DFT results

Task: estimate the PET-MAD-S 1.6 (machine-learned potential) result for AgAuSn [F-43m] (remark: without LO-TO splitting).
Answer: highest zone-center phonon 134 cm⁻¹

Q: What does PET-MAD-S 1.6 (machine-learned potential) give for Cs3RbAu4 [Pm-3m] (remark: without LO-TO splitting)?
A: The highest zone-center phonon is 66 cm⁻¹.

Task: estimate the HSE12s result for RhSbSe [P2_13] (at 10 GPa) (remark: without LO-TO splitting).
Answer: highest zone-center phonon 290 cm⁻¹

Task: estimate the PBEsol result for AlNbO4 [Pnc2] (remark: without LO-TO splitting).
Answer: highest zone-center phonon 865 cm⁻¹

Task: estimate the r2SCAN result for RhAu [I4_1/amd] (on the lattice of RhPt) (remark: without LO-TO splitting).
Answer: highest zone-center phonon 234 cm⁻¹

Q: What does HSE06+D3 give for TeCl3 [Cm] (at 6 GPa) (remark: without LO-TO splitting)?
A: The highest zone-center phonon is 350 cm⁻¹.

Q: What does PBEsol give for AuZrAsO5 [C2/c] (remark: without LO-TO splitting)?
A: The highest zone-center phonon is 870 cm⁻¹.

Q: What does r2SCAN give for HgCdZn2Se4 [Pmm2] (remark: without LO-TO splitting)?
A: The highest zone-center phonon is 216 cm⁻¹.

Task: estimate the r2SCAN result for Nb3B4 [Immm] (-2.4% biaxial strain in the (100) plane) (remark: without LO-TO splitting).
Answer: highest zone-center phonon 830 cm⁻¹

Task: estimate the PBEsol+SOC result for cubic SnTe (-1% biaxial strain in the (111) plane) (remark: without LO-TO splitting).
Answer: highest zone-center phonon 36 cm⁻¹
Measurements on unstrained SnTe (rock salt, Fm-3m) find a zone-centre TO phonon of 3.2 meV (4 K).

Task: estimate the MACE-MPA-0 (machine-learned potential) result for K2AgIrCl6 [P-3m1] (+1% uniaxial strain along [1-100]) (remark: without LO-TO splitting).
Answer: highest zone-center phonon 299 cm⁻¹

Task: estimate the PET-OMat-S+D3(BJ) (machine-learned potential) result for Sr4Te3 [R-3m] (remark: without LO-TO splitting).
Answer: highest zone-center phonon 150 cm⁻¹